Formula  System  Theory  Remark  Result
an O vacancy with added H and F near the interface of amorphous HfO2 on amorphous SiO2  0.3 Å into the amorphous HfO2 from interface 1  HSE06 hybrid DFT  one site in one model; the glass itself may hold the carrier; this method missed its lab check  (0/-2) charge transition level above the a-HfO2 VBM 4.75 eV
oxygen-vacancy–hydrogen complex near the interface of an amorphous HfO2 film on amorphous Al2O3  5.0 Å deep in a-Al2O3, measured from interface 1  r2SCAN meta-GGA  one site in one model; one charge is only metastable; the glass itself may hold the carrier; the passivant doesn't stay bonded at the defect; includes a wider rearrangement of the stack; an unsure charge correction; its depth differs with its charge; the same calculation in HSE06 missed its lab check  (+3/+2) charge transition level above the a-HfO2 VBM 5.10 eV